Simulation summary

PBEsol gives a BaHOCl(010) slab [Pnma] (d_slab = 7.1 Å) a specific surface energy of 0.29 J m⁻².
HISS+SOC gives the (100) surface of In3NSb2 [I-4m2] (6.3 Å film) (remark: doubtful: it includes the strain energy of another functional's geometry) a specific surface energy of 0.46 J m⁻².
SG4 predicts that the (11-20) surface of Y2SSeH2 [P-3m1] (7.5 Å film) (remark: doubtful: it includes the strain energy of another functional's geometry) has a specific surface energy of 1.12 J m⁻².
HSE06 gives a BeCd2SeTe2(100) slab [I-4m2] (d_slab = 8.5 Å) a specific surface energy of 0.27 J m⁻².